Simulation summary

bismuthinite (Bi2S3) in No. 62
functional: M06
theoretical band gap: 2.82 eV
experimental value: band gap = 1.3 eV (orthorhombic)

Ga3AlNAs3 in P3m1
functional: GFN1-xTB (tight binding)
elastic stiffness coefficient c44: 21.03 GPa
VRH Poisson's ratio: 0.319
Vickers hardness predicted by an empirical model: 4.121 GPa
polycrystalline longitudinal elastic wave velocity vl: 4.629 km/s
transverse wave speed cT in a polycrystalline solid: 2.388 km/s
Debye temperature derived from elastic moduli: 290.4 K

CdZn3O4 in Cm, on the lattice of MgZn3O4
functional: r2SCAN
direction-averaged hole mass mh (harmonic mean): 0.493 m_0

C6H12Se2 in P-1
functional: r2SCAN+D3(BJ)
average electron effective mass: 2.60 m_0

Mg3Pb4S7 in R-3m, at 3 GPa
functional: PBEsol
electronic density of states near the Fermi level (within about 0.4 eV): 0.056 states/eV per atom

NbAlCo2 in Amm2, on the lattice of NbIrCo2
functional: LDA
electronic density of states near the Fermi level (within about 0.2 eV): 0.776 states/eV per atom

Y6ScInN8 in P2/m, -1.6% uniaxial strain along [100]
functional: SCAN
theoretical band gap: 0.88 eV

Al5 As5 In1 P1 in No. 156
functional: PBEsol
enthalpy of formation: -0.39 eV per atom

La1 N4 Sm3 in No. 221, -3.6% strain along [110], no Poisson relaxation
functional: r2SCAN
spin polarization near the Fermi level: 97.82 %
maximum atom-resolved spin moment: 5.045 μ_B
ΔE vs. the undeformed cell: 17.36 meV per atom
σ (uniaxial, tension positive): -9.547 GPa

Ir8 Mn1 in No. 139
functional: r2SCAN
electronic density of states near the Fermi level (within about 0.2 eV): 0.789 states/eV per atom
spin polarization near the Fermi level: 3.44 %
Hill-averaged shear modulus GH: 210.9 GPa
Young's modulus (Voigt–Reuss–Hill average): 521.6 GPa
elastic stiffness coefficient c11: 634.3 GPa
elastic stiffness coefficient c12: 132.2 GPa

Se4 Zr5 in No. 87
functional: r2SCAN
ρ_calc: 6.406 g/cm³
mean distance to the closest neighbouring atom: 2.775 Å
unit cell dimension a: 10.46 Å
unit-cell parameter c: 3.662 Å
mean first-shell distance at the Zr site: 3.122 Å

C6H3I3 in No. 19
functional: r2SCAN
remark: doubtful
direction-averaged hole mass mh (harmonic mean): 1.916 m_0